Within r2SCAN+SOC, Ca3BiSb (space group Pmmn) is found to have a r²SCAN bandgap including SOC of 0.69 eV. Experimentally, Tl2SnTe5 (phase not stated) has a band gap of 0.25 eV (Seebeck curve shape). Tl2SnTe5 (space group I4/mcm) was studied in HSE06, where its theoretical smallest direct band-gap energy E_g,dir equals 0.31 eV, its theoretical band gap in the presence of spin-orbit coupling equals 0.20 eV and its theoretical lowest direct bandgap including spin-orbit interaction equals 0.23 eV.